Sr2NiPtO6 in P21/c
functional: r2SCAN+U
occupation n_3d per Ni atom: 8.1
normalized first moment of the occupied Ni 3d projected density of states about EF: -3.20 eV
occupation n_5d per Pt atom: 7.1
normalized first moment of the occupied Pt 5d projected density of states about EF: -5.27 eV
occupation n_2p per O atom: 5.1
normalized first moment of the occupied O 2p projected density of states about EF: -2.63 eV

La2Pd4Ge3As in P4mm, #99
functional: DFT-r2SCAN
occupation n_4p per As atom: 3.6
normalized first moment of the occupied As 4p projected density of states about EF: -3.83 eV

AgAu2Zn in Cmmm
functional: DFT-r2SCAN
occupation n_4d per Ag atom: 9.9
normalized first moment of the occupied Ag 4d projected density of states about EF: -4.88 eV
occupation n_5d per Au atom: 9.8
normalized first moment of the occupied Au 5d projected density of states about EF: -4.68 eV
occupation n_3d per Zn atom: 10
normalized first moment of the occupied Zn 3d projected density of states about EF: -7.70 eV

MgTi3V5O16 in P1, #1
functional: r2SCAN+U
occupation n_3d per Ti atom: 1.9
centre of gravity of the occupied Ti 3d states with respect to the top of the valence band: -4.89 eV
occupation n_3d per V atom: 3.0
centre of gravity of the occupied V 3d states with respect to the top of the valence band: -3.47 eV
occupation n_2p per O atom: 4.9
centre of gravity of the occupied O 2p states with respect to the top of the valence band: -4.32 eV

Zn3GaO4 in I-42m, #121
functional: DFT-r2SCAN
occupation n_3d per Zn atom: 9.9
normalized first moment of the occupied Zn 3d projected density of states about EF: -8.45 eV
occupation n_4s per Ga atom: 0.6
normalized first moment of the occupied Ga 4s projected density of states about EF: -8.56 eV
occupation n_4p per Ga atom: 0.9
normalized first moment of the occupied Ga 4p projected density of states about EF: -7.88 eV

HfTa4Nb3 in P4/mmm, #123
functional: DFT-r2SCAN
occupation n_5d per Hf atom: 3.1
normalized first moment of the occupied Hf 5d projected density of states about EF: -1.69 eV
occupation n_5d per Ta atom: 4.0
normalized first moment of the occupied Ta 5d projected density of states about EF: -1.61 eV
occupation n_4d per Nb atom: 4.3
normalized first moment of the occupied Nb 4d projected density of states about EF: -1.69 eV

Y2Ni4SnGe3 in P-4m2, #115
functional: DFT-r2SCAN
occupation n_5p per Sn atom: 2.8
normalized first moment of the occupied Sn 5p projected density of states about EF: -3.96 eV
occupation n_4s per Ge atom: 1.4
normalized first moment of the occupied Ge 4s projected density of states about EF: -9.24 eV
occupation n_4p per Ge atom: 3.1
normalized first moment of the occupied Ge 4p projected density of states about EF: -3.52 eV

Rb4SrMn3F12 in Im-3m, #229
functional: r2SCAN+U
occupation n_4p per Rb atom: 6.0
centre of gravity of the occupied Rb 4p states with respect to the top of the valence band: -10.05 eV
occupation n_3d per Mn atom: 5.1
centre of gravity of the occupied Mn 3d states with respect to the top of the valence band: -1.84 eV
occupation n_2p per F atom: 5.8
centre of gravity of the occupied F 2p states with respect to the top of the valence band: -4.11 eV

Co2Ga2Sn in P-3m1
functional: DFT-r2SCAN
occupation n_3d per Co atom: 8.0
normalized first moment of the occupied Co 3d projected density of states about EF: -1.59 eV
occupation n_4s per Ga atom: 1.1
normalized first moment of the occupied Ga 4s projected density of states about EF: -6.82 eV
occupation n_4p per Ga atom: 2.2
normalized first moment of the occupied Ga 4p projected density of states about EF: -3.88 eV

C10H14B2Cl4N2O4Pt in P-1, #2
functional: r2SCAN+rVV10
occupation n_2p per N atom: 3.4
centre of gravity of the occupied N 2p states with respect to the top of the valence band: -7.56 eV
occupation n_1s per H atom: 0.6
centre of gravity of the occupied H 1s states with respect to the top of the valence band: -6.99 eV
occupation n_5d per Pt atom: 8.6
centre of gravity of the occupied Pt 5d states with respect to the top of the valence band: -1.57 eV

Pd2ZrTe4 in Cmcm, #63
functional: DFT-r2SCAN
occupation n_5p per Te atom: 4.3
normalized first moment of the occupied Te 5p projected density of states about EF: -3.30 eV

SrRhInSn in R3m, #160
functional: DFT-r2SCAN
occupation n_5s per Sn atom: 1.4
normalized first moment of the occupied Sn 5s projected density of states about EF: -7.48 eV
occupation n_5p per Sn atom: 2.9
normalized first moment of the occupied Sn 5p projected density of states about EF: -2.67 eV

Cr3Nb(PO4)6 in R3
functional: r2SCAN+U
occupation n_3d per Cr atom: 3.9
centre of gravity of the occupied Cr 3d states with respect to the top of the valence band: -3.58 eV
occupation n_4d per Nb atom: 2.5
centre of gravity of the occupied Nb 4d states with respect to the top of the valence band: -5.13 eV
occupation n_3p per P atom: 1.0
centre of gravity of the occupied P 3p states with respect to the top of the valence band: -5.60 eV

BaAl2Te4 in I4/m
functional: r2SCAN+rVV10
occupation n_5p per Ba atom: 6.0
centre of gravity of the occupied Ba 5p states with respect to the top of the valence band: -13.50 eV
occupation n_3p per Al atom: 1.9
occupation n_5s per Te atom: 1.7
centre of gravity of the occupied Te 5s states with respect to the top of the valence band: -10.25 eV
occupation n_5p per Te atom: 4.6

Rb3Cu3P2 in R-3m, #166
functional: r2SCAN+rVV10
occupation n_4p per Rb atom: 6.0
centre of gravity of the occupied Rb 4p states with respect to the top of the valence band: -11.89 eV
occupation n_3d per Cu atom: 9.8
centre of gravity of the occupied Cu 3d states with respect to the top of the valence band: -2.01 eV
occupation n_3p per P atom: 4.5
centre of gravity of the occupied P 3p states with respect to the top of the valence band: -2.00 eV

Ba2Pt6InGa in R-3m, #166
functional: DFT-r2SCAN
occupation n_5p per In atom: 2.4
normalized first moment of the occupied In 5p projected density of states about EF: -3.14 eV
occupation n_4s per Ga atom: 1.2
normalized first moment of the occupied Ga 4s projected density of states about EF: -7.42 eV
occupation n_4p per Ga atom: 2.4
normalized first moment of the occupied Ga 4p projected density of states about EF: -3.65 eV

CrFe2As6 in P2/m
functional: DFT-r2SCAN
occupation n_4p per As atom: 3.4
normalized first moment of the occupied As 4p projected density of states about EF: -3.44 eV

Ti3Nb2 in I4/mmm, #139
functional: DFT-r2SCAN
occupation n_3d per Ti atom: 2.8
normalized first moment of the occupied Ti 3d projected density of states about EF: -1.20 eV
occupation n_4d per Nb atom: 4.5
normalized first moment of the occupied Nb 4d projected density of states about EF: -1.54 eV

Tl2PuBr6 in P2_1/c, #14
functional: r2SCAN+U
occupation n_6s per Tl atom: 2.0
centre of gravity of the occupied Tl 6s states with respect to the top of the valence band: -3.13 eV
occupation n_6p per Tl atom: 0.7
occupation n_6d per Pu atom: 2.3
occupation n_5f per Pu atom: 4.9
centre of gravity of the occupied Pu 5f states with respect to the top of the valence band: -1.86 eV

Sc3AsTe in P2_1/m, #11
functional: DFT-r2SCAN
occupation n_3d per Sc atom: 1.9
normalized first moment of the occupied Sc 3d projected density of states about EF: -2.00 eV
occupation n_4s per As atom: 1.6
normalized first moment of the occupied As 4s projected density of states about EF: -11.66 eV
occupation n_4p per As atom: 4.1
normalized first moment of the occupied As 4p projected density of states about EF: -3.59 eV

WTeSe in P-6m2, #187
functional: r2SCAN+rVV10
occupation n_4p per Se atom: 4.3
centre of gravity of the occupied Se 4p states with respect to the top of the valence band: -4.02 eV

Ca2Pt3AgSi4 in P-4m2
functional: DFT-r2SCAN
occupation n_5d per Pt atom: 9.0
normalized first moment of the occupied Pt 5d projected density of states about EF: -4.35 eV
occupation n_4d per Ag atom: 9.7
normalized first moment of the occupied Ag 4d projected density of states about EF: -5.86 eV
occupation n_3p per Si atom: 3.1
normalized first moment of the occupied Si 3p projected density of states about EF: -3.77 eV

Fe2RhSi in F-43m, #216
functional: DFT-r2SCAN
occupation n_3d per Fe atom: 6.8
normalized first moment of the occupied Fe 3d projected density of states about EF: -2.66 eV
occupation n_4d per Rh atom: 8.4
normalized first moment of the occupied Rh 4d projected density of states about EF: -3.69 eV
occupation n_3p per Si atom: 3.1
normalized first moment of the occupied Si 3p projected density of states about EF: -4.82 eV

GeSbP in Pm, #6
functional: r2SCAN+rVV10
occupation n_4s per Ge atom: 1.4
centre of gravity of the occupied Ge 4s states with respect to the top of the valence band: -9.56 eV
occupation n_4p per Ge atom: 2.5
occupation n_5s per Sb atom: 1.8
centre of gravity of the occupied Sb 5s states with respect to the top of the valence band: -8.88 eV
occupation n_5p per Sb atom: 3.1

Cu4HfSe4 in I-42m, #121
functional: DFT-r2SCAN
occupation n_3d per Cu atom: 9.8
centre of gravity of the occupied Cu 3d states with respect to the top of the valence band: -2.00 eV
occupation n_5d per Hf atom: 3.2
occupation n_4p per Se atom: 4.7
centre of gravity of the occupied Se 4p states with respect to the top of the valence band: -3.61 eV

CaCu2Al10 in Fmmm, #69
functional: DFT-r2SCAN
occupation n_3d per Cu atom: 9.7
normalized first moment of the occupied Cu 3d projected density of states about EF: -4.20 eV
occupation n_3p per Al atom: 2.3
normalized first moment of the occupied Al 3p projected density of states about EF: -4.20 eV

cadmium monosulfide in Pmmn, #59
functional: r2SCAN+rVV10
occupation n_4d per Cd atom: 10
centre of gravity of the occupied Cd 4d states with respect to the top of the valence band: -7.59 eV
occupation n_3p per S atom: 5.2
centre of gravity of the occupied S 3p states with respect to the top of the valence band: -1.92 eV

BaPtAl4 in Pmma, #51
functional: DFT-r2SCAN
occupation n_5p per Ba atom: 5.9
normalized first moment of the occupied Ba 5p projected density of states about EF: -13.90 eV
occupation n_5d per Pt atom: 9.0
normalized first moment of the occupied Pt 5d projected density of states about EF: -5.00 eV
occupation n_3p per Al atom: 2.3
normalized first moment of the occupied Al 3p projected density of states about EF: -3.61 eV

Fr3PaSe8 in I-42m, #121
functional: r2SCAN+rVV10
occupation n_6d per Pa atom: 2.8
occupation n_5f per Pa atom: 1.7
centre of gravity of the occupied Pa 5f states with respect to the top of the valence band: -1.33 eV
occupation n_4p per Se atom: 4.4
centre of gravity of the occupied Se 4p states with respect to the top of the valence band: -2.34 eV

AgAuSe4 in P2/c, #13
functional: DFT-r2SCAN
occupation n_4d per Ag atom: 9.8
centre of gravity of the occupied Ag 4d states with respect to the top of the valence band: -3.85 eV
occupation n_5d per Au atom: 9.3
centre of gravity of the occupied Au 5d states with respect to the top of the valence band: -4.93 eV
occupation n_4p per Se atom: 4.3
centre of gravity of the occupied Se 4p states with respect to the top of the valence band: -3.52 eV

Hf2Ti3In3 in Immm, #71
functional: DFT-r2SCAN
occupation n_5p per In atom: 2.5
normalized first moment of the occupied In 5p projected density of states about EF: -2.91 eV

Ti10PdSb5 in I422, #97
functional: DFT-r2SCAN
occupation n_5p per Sb atom: 3.8
normalized first moment of the occupied Sb 5p projected density of states about EF: -3.90 eV